We ran DFT-LDA on tetragonal hafnium zirconate (I-4m2) and found that its lowest optical phonon at the zone centre (negative if imaginary) is 125.7 cm⁻¹, its mean electronic relative permittivity is 4.320, its long-wavelength refractive index (mean over directions) is 2.078 and its birefringence (extraordinary less ordinary index) is -0.036.

We ran DFT (PBE) on rhombohedral Ni3WO6 (R3) (remark: doubtful) and found that its hole mass (harmonic mean over directions) is 2.128 m_e.